First-principles data

Formula; Symmetry; Case; Functional; Electron work function [eV]
delta-Al3Ni2; P-3m1; (11-20) surface, 6.0 Å film; r2SCAN+rVV10; 4.8
RuPd2NiGe2(1 0 0) surface; P42/nmc, No. 137; 7.3 Å film; r2SCAN; 4.6
YRhAu2(1 0 0) surface; I4/mmm, No. 139; 4.0 Å film; r2SCAN; 3.7
Mg2YAg(1 1 0) surface; F-43m, No. 216; 7.4 Å film; r2SCAN+D3(BJ)+SOC; 3.6